First-principles data

## BaScAuTe3(110) (Cmcm, #63), film 12.5 angstroms in thickness
DFT-PBEsol results
mean distance to the nearest neighbour: 2.823 Å
distance between the film's outermost nuclei: 12.25 Å
shortest distance between two atoms: 2.596 Å

## ZrNbSb(001) (I4/mmm, #139), film 7.4 angstroms in thickness
DFT (r2SCAN) results
mean distance to the nearest neighbour: 2.912 Å
distance between the film's outermost nuclei: 4.428 Å
shortest distance between two atoms: 2.911 Å

## LiCl, (110)-oriented film, ~12 Å thick, outermost Li replaced by Na
DFT-PBEsol results
mean distance to the nearest neighbour: 2.339 Å
height between the outermost atoms: 10.82 Å
distance from a replaced site to the nearest atom of the rest of the film: 2.473 Å

## Ti2CrZn(110) (P4/mmm, #123), film 8.7 angstroms in thickness
DFT (r2SCAN) results
mean distance to the nearest neighbour: 2.540 Å
distance between the film's outermost nuclei: 6.474 Å
shortest distance between two atoms: 2.442 Å

## MnFe(10-10) (P-3m1, #164), film 6.3 angstroms in thickness
DFT-PBEsol results
remark: doubtful
mean distance to the nearest neighbour: 2.373 Å
distance between the film's outermost nuclei: 4.790 Å
shortest distance between two atoms: 2.366 Å

## CoGa2Al6(100) (Immm, #71), film 8.2 angstroms in thickness
DFT (r2SCAN) results
mean distance to the nearest neighbour: 2.424 Å
distance between the film's outermost nuclei: 6.673 Å
shortest distance between two atoms: 2.329 Å

## Zr3MoAl2N2 (P3m1), (11-20) surface, 7.9 Å film
DFT (r2SCAN) results
mean distance to the nearest neighbour: 2.259 Å
distance between the film's outermost nuclei: 6.553 Å
shortest distance between two atoms: 1.991 Å

## Fe2Ir (Cmcm), (001) surface, 10.1 Å film
DFT-PBEsol results
remark: not the ground state; doubtful
mean distance to the nearest neighbour: 2.500 Å
distance between the film's outermost nuclei: 8.131 Å
shortest distance between two atoms: 2.491 Å